At the GGA-PBEsol level, a (10-10)-oriented film of FeGa2Al6 (thickness ≈ 12 Å, indices referred to the ordered cell, Zr substituted for the outermost Al) shows a calculated band gap of 0.0 eV.
According to GGA-PBEsol, the (101) surface of Co3PdNi2 in P4/mmm (4.9 Å film) has a net moment of 1.2 μB per atom.